First-principles data

Formula  Space group  System  Theory  Remark  Surface formation energy [J/m²]
BaIr2As2  I4/mmm  (100) surface, 4.0 Å film  LDA  doubtful: it includes the strain energy of another functional's geometry  1.12
NiZrP2 (nickel zirconium phosphide)  No. 129  (100) face, d_slab = 5.4 Å  AM05  doubtful: it includes the strain energy of another functional's geometry  1.91
Ba4LaO5 (barium lanthanum oxide)  No. 79  (100) face, d_slab = 4.3 Å  HSEsol  doubtful: it includes the strain energy of another functional's geometry  0.58
intermetallic CoNiCu4  No. 8  (010) face, d_slab = 3.7 Å  EAM (force field)  -  1.88
HfTe4  P4/mcc  (110) surface, 9.2 Å film  r2SCAN+rVV10  -  0.24
TlCrOsO6  P312  (11-20) surface, 5.1 Å film  HISS  doubtful: it includes the strain energy of another functional's geometry  -0.28
rock-salt AgCl  -  (001) face, d_slab = 13.6 Å  MACE-MPA-0 (machine-learned potential)  -  0.15
intermetallic Co2Ag3Cu  No. 156  (11-20) face, d_slab = 8.1 Å  r²SCAN  -  1.08
SrRuNiSi2  I-4m2  (100) surface, 8.0 Å film  HSE06  doubtful: it includes the strain energy of another functional's geometry  1.42
Cs2SeF4Cl2  No. 87  (101) face, d_slab = 11.6 Å  GGA-PBEsol  -  0.08
TiTa2W8  C2/m  (100) surface, 15.6 Å film  LDA  doubtful: it includes the strain energy of another functional's geometry  3.83
Sc4ZrAg  P4/mmm  (101) surface, 9.3 Å film  r²SCAN  -  1.46
intermetallic ScAgZnAl  No. 216  (110) face, d_slab = 6.8 Å  HSE06  doubtful: it includes the strain energy of another functional's geometry  1.20
KAgF5 (potassium silver fluoride)  No. 12  (100) face, d_slab = 4.2 Å  GGA-PBEsol  -  0.08
AcZn2VN4 (actinium zinc vanadium nitride)  No. 121  (100) face, d_slab = 8.0 Å  SevenNet-0 (machine-learned potential)  -  0.95
Sc5SnTe5  C2/m  (100) surface, 18.4 Å film  vdW-DF-C09  doubtful: it includes the strain energy of another functional's geometry  1.26
CsIBr2  R-3m  (10-10) surface, 11.1 Å film  r2SCAN+D4+SOC  doubtful: it includes the strain energy of another functional's geometry  0.15
intermetallic WPtCu  No. 129  (100) face, d_slab = 5.5 Å  BEEF-vdW  doubtful: it includes the strain energy of another functional's geometry  2.17
Ti3Pd7  C2/m  (100) surface, 20.6 Å film  r²SCAN  -  1.98
intermetallic BaMg3  No. 194  (0001) face, d_slab = 5.4 Å  LDA  doubtful: it includes the strain energy of another functional's geometry  0.54
intermetallic VCo2Ga  No. 225  (110) face, d_slab = 4.0 Å  LDA  doubtful: it includes the strain energy of another functional's geometry  2.50
Y3Ag3Si2Ge  No. 189  (10-10) face, d_slab = 18.1 Å  HSE06  doubtful: it includes the strain energy of another functional's geometry  1.54
Mg2Y3Au2AgIn  No. 38  (110) face, d_slab = 3.8 Å  optPBE-vdW  doubtful: it includes the strain energy of another functional's geometry  1.23
BaMgS2 (barium magnesium sulfide)  No. 62  (001) face, d_slab = 6.9 Å  HSE06  -  0.54
ordered Zr0.5Ti0.5Mn2  No. 164  (10-10) face, d_slab = 4.1 Å  r²SCAN  doubtful: it includes the strain energy of another functional's geometry  2.00
intermetallic Cu3Al  No. 156  (11-20) face, d_slab = 6.6 Å  r²SCAN  -  1.43
Sr2SiO4  No. 70  (010) face, d_slab = 12.7 Å  r²SCAN  -  1.22
Sc2GeTe  No. 194  (11-20) face, d_slab = 4.0 Å  MACE-MPA-0 (machine-learned potential)  doubtful  0.78
Mg2Si (magnesium silicide)  No. 225  (311) face, d_slab = 17.2 Å  N12  -  1.36
Sc5As4Se  No. 87  (110) face, d_slab = 6.0 Å  r2SCAN+D3(BJ)-ATM  -  1.44
Sc3Te2Se2  No. 12  (110) face, d_slab = 11.1 Å  MACE-MPA-0 (machine-learned potential)  -  0.53
intermetallic PtNi6Zn2  No. 12  (100) face, d_slab = 15.1 Å  vdW-DF  doubtful: it includes the strain energy of another functional's geometry  1.97